DFT results

| formula | theory | remark | glass-limit thermal conductivity at 300 K from Cahill's formula [W m⁻¹ K⁻¹] | high-temperature k_min from the Cahill model [W m⁻¹ K⁻¹] | longitudinal sound velocity [km/s] | transverse sound velocity [km/s] |
|---|---|---|---|---|---|---|
| Se57As43 glass | r²SCAN+rVV10 | a learned potential made the glass; its conductivities tend to be high | 0.26 | 0.27 | 2.21 | 1.15 |